Calculated properties

monoclinic TaVPd4 (space group C2/m) by r2SCAN meta-GGA → NN Ta–Pd separation 2.72 Å, NN V–Pd separation 2.72 Å
tetragonal Y5CuTe4 (space group I4/m) by r²SCAN+rVV10 → NN Y–Cu separation 2.74 Å, NN Y–Te separation 3.07 Å
tetragonal Pr9Ga4 (space group I4/m) by r2SCAN meta-GGA → NN Pr–Ga separation 3.04 Å
hexagonal TlGe3TaO9 (space group P-6c2) by r2SCAN meta-GGA → NN Ge–O separation 1.73 Å, NN Ta–O separation 1.97 Å, NN Tl–O separation 2.98 Å
Nb6MoRu3 (space group P21/m) by r2SCAN meta-GGA → NN Nb–Ru separation 2.69 Å, shortest Nb–Nb distance 2.73 Å, NN Nb–Mo separation 2.75 Å
hexagonal RhSn (space group P6/mmm) by r2SCAN meta-GGA → NN Rh–Sn separation 2.69 Å
trigonal RbAgCeF6 (space group P312) by r2SCAN meta-GGA → NN Ce–F separation 2.17 Å, NN Ag–F separation 2.46 Å, NN Rb–F separation 2.83 Å
tetragonal La2Pt3InSi4 (space group P-4m2) by r2SCAN meta-GGA → NN Pt–Si separation 2.42 Å, NN In–Si separation 2.65 Å, NN La–Si separation 3.25 Å
monoclinic Na3Ca2PaTe6 (space group C2/m) by r²SCAN+rVV10 → NN Pa–Te separation 3.01 Å, NN Ca–Te separation 3.16 Å, NN Na–Te separation 3.18 Å
CrAm3N5 (space group I4/mcm) by r2SCAN meta-GGA → NN Cr–N separation 1.74 Å, NN Am–N separation 2.33 Å
monoclinic Mg3PdGa3 (space group C2/m) by r2SCAN meta-GGA → NN Pd–Ga separation 2.56 Å, shortest Ga–Ga distance 2.60 Å, NN Mg–Ga separation 2.71 Å, NN Mg–Pd separation 2.76 Å
hexagonal MgMn6As4 (space group P-6m2) by r2SCAN meta-GGA → NN Mn–As separation 2.45 Å, NN Mg–As separation 2.93 Å
tetragonal Cu8Al (space group I4/mmm) by r2SCAN meta-GGA → shortest Cu–Cu distance 2.53 Å, NN Cu–Al separation 2.56 Å
monoclinic Tl3MnSb2Te6 (space group C2/m) by r²SCAN+rVV10 → NN Mn–Te separation 2.89 Å, NN Sb–Te separation 3.06 Å, NN Tl–Te separation 3.29 Å
orthorhombic YZnIn (space group Imm2) by r2SCAN meta-GGA → NN Zn–In separation 2.71 Å, NN Y–Zn separation 3.01 Å
Ba3Ni (space group Cmmm) by r²SCAN+rVV10 → NN Ba–Ni separation 3.01 Å
tetragonal VPt5P (space group P4/mmm) by r2SCAN meta-GGA → NN Pt–P separation 2.44 Å, NN V–Pt separation 2.77 Å
TmPtGe2 (space group Immm) by r2SCAN meta-GGA → shortest Ge–Ge distance 2.36 Å, NN Pt–Ge separation 2.47 Å, NN Tm–Ge separation 2.96 Å
orthorhombic VFe2Ir5 (space group Fmm2) by r2SCAN meta-GGA → NN Fe–Ir separation 2.61 Å, shortest Ir–Ir distance 2.63 Å, NN V–Ir separation 2.63 Å
triclinic Cu13Si2 (space group P-1) by r2SCAN meta-GGA → NN Cu–Si separation 2.46 Å, shortest Cu–Cu distance 2.48 Å
Cu3Se4 (space group C2/m) by r2SCAN meta-GGA → shortest Se–Se distance 2.39 Å, NN Cu–Se separation 2.44 Å
monoclinic Tl3PmDy2S6 (space group C2/m) by r²SCAN+rVV10 → NN Dy–S separation 2.74 Å, NN Pm–S separation 2.81 Å, NN Tl–S separation 3.18 Å
Rb3Bi2Br3Cl6 (space group P321) by r²SCAN+rVV10 → NN Bi–Cl separation 2.58 Å, NN Bi–Br separation 2.95 Å, NN Rb–Br separation 3.41 Å, NN Rb–Cl separation 3.59 Å
orthorhombic Y3MgN (space group Pmmm) by r2SCAN meta-GGA → NN Y–N separation 2.41 Å, NN Y–Mg separation 3.50 Å
rhombohedral Li2DyNpO6 (space group R-3) by r2SCAN meta-GGA → NN Li–O separation 1.97 Å, NN Np–O separation 2.01 Å, NN Dy–O separation 2.27 Å
MnVSe4 (space group P2/m) by r²SCAN+rVV10 → NN Mn–Se separation 2.47 Å, NN V–Se separation 2.50 Å
ScCrMnC2 (space group C2/m) by r2SCAN meta-GGA → NN Mn–C separation 1.92 Å, NN Cr–C separation 2.00 Å, NN Sc–C separation 2.35 Å
monoclinic Ba7CuFe6F34 (space group C2/m) by r²SCAN+U → NN Cu–F separation 1.85 Å, NN Fe–F separation 1.91 Å, NN Ba–F separation 2.59 Å
hexagonal LaCo4B (space group P6/mmm) by r2SCAN meta-GGA → NN Co–B separation 2.06 Å, shortest Co–Co distance 2.46 Å, NN La–Co separation 2.95 Å
Ca2NpIr3 (space group R-3m) by r2SCAN meta-GGA → NN Np–Ir separation 2.65 Å, shortest Ca–Ca distance 3.01 Å
YCoGa (space group C2/m) by r2SCAN meta-GGA → shortest Co–Co distance 2.34 Å, NN Co–Ga separation 2.44 Å, NN Y–Co separation 2.63 Å
monoclinic ScPdZn11 (space group C2/m) by r2SCAN meta-GGA → NN Pd–Zn separation 2.53 Å, shortest Zn–Zn distance 2.53 Å, NN Sc–Zn separation 3.06 Å